First-principles data

With PBEsol, we obtain for Ge substituting for In (next to 4 As) in In2Ga5P2As5 (space group P1) (1 in 4) a calculated widest DOS gap near the Fermi level EF of 0.234 eV and a calculated gap between the highest occupied and lowest unoccupied levels of 0.000 eV. With HSEsol, we obtain for the (11-20) surface of Ti4CP2N (space group P-3m1) (4.7 Å film) (remark: doubtful: it includes the strain energy of another functional's geometry) a surface energy γ of 2.49 J m⁻². With r²SCAN, we obtain for Zr2TiGa2 (space group C2/m) a unit-cell parameter a of 6.964 angstrom, a unit cell dimension b of 8.392 angstrom and a c-axis lattice parameter of 3.932 angstrom. Calculations on Ru3Pd4 (space group C2/m) with HSE06 yield a heat of formation of 0.17 eV per atom. With r²SCAN, we obtain for a TaIr3(0001) slab (space group R-3m) (4.5 Å film) a work function φ of 4.87 eV. Calculations on a Be6NiZn(11-20) slab (space group R-3m) (7.3 Å film) with r²SCAN yield a density of states within about 0.2 eV of the Fermi energy of 0.255 states/eV per atom. With HSE06, we obtain for a (0001) thin film of Mg2CuAl (about 13 Å thick (on the ordered crystal's own axes), with Cd for the outermost Mg) a density of states within about 0.2 eV of the Fermi energy of 0.297 states/eV per atom. With HSE06+D3, we obtain for a two-dimensional (2D) nanosheet of ordered Hf0.6Zr0.4S1.6Te0.4 (space group Cm) (1 layer) an average nearest-neighbor distance of 2.574 angstrom, a vertical height h between the lowest and highest atoms of 4.028 angstrom, a unit-cell parameter a of 3.709 angstrom and a unit cell dimension b of 31.93 angstrom.